Computed values

LaMgNi₂ [Pnma] by DFT-r2SCAN → ⟨V_Bader⟩(La) 23.1 Å³, ⟨V_Bader⟩(Mg) 7.6 Å³, ⟨V_Bader⟩(Ni) 23.6 Å³
CoRuSi [Pnma] by DFT-r2SCAN → ⟨V_Bader⟩(Co) 10.6 Å³, ⟨V_Bader⟩(Ru) 15.6 Å³, ⟨V_Bader⟩(Si) 9.8 Å³
Ti₆NiPd₅ [C2/m] by DFT-r2SCAN → ⟨V_Bader⟩(Ti) 10.7 Å³, ⟨V_Bader⟩(Ni) 16.4 Å³, ⟨V_Bader⟩(Pd) 20.0 Å³
Ba2MgAl3Ge4 [P-4m2] by DFT-r2SCAN → ⟨V_Bader⟩(Ba) 26.5 Å³, ⟨V_Bader⟩(Mg) 7.5 Å³, ⟨V_Bader⟩(Al) 13.0 Å³, ⟨V_Bader⟩(Ge) 33.6 Å³